Formula; System; Functional; Mean bond length from Cd to the ligand's carbonyl O [Å]; Mean bond length from Cd to hydroxide [Å]; Mean bond length from Cd to water [Å]; Number of hydrogen bonds donated to the outer waters; Number of hydrogen bonds accepted from the outer waters
uncharged aqueous species [Cd(C5H7O2)(OH)(H2O)3]; "octahedral, singlet, ligand bound by 2 carbonyl O; ligand, in any protonation state: acetylacetonate"; B3LYP-D4/C-PCM with 12 explicit outer waters; 2.303; 2.189; 2.430; 7; 6